First-principles data

formula & symmetry & functional & (1/ρ)(dρ/dT) at 300 K [% per K] & specific electrical resistance at 77 K [μΩ cm] & lowest 8 nm nanowire resistivity among the three axes at 300 K [μΩ cm] & current-weighted carrier mean free path ℓ (300 K) [nm] & τ$_{Drude}$ (300 K) [fs] & κ$_{el}$ at 300 K from the Wiedemann–Franz relation [W/mK] \\
\hline
CuZrSiAs & P4/nmm & r2SCAN & 0.40 & 1.6 & 49 & 19 & 25 & 42 \\
Nb5Ge & Cmmm & r2SCAN & 0.36 & 7.1 & 44 & 3.3 & 7.5 & 16 \\
VHfSi & P4/nmm & r2SCAN & 0.40 & 1.5 & 30 & 11 & 22 & 48 \\
Zr$_{5}$Sc$_{3}$N$_{8}$ & R-3m & r2SCAN & 0.46 & 1.1 & 29 & 6.3 & 6.9 & 45 \\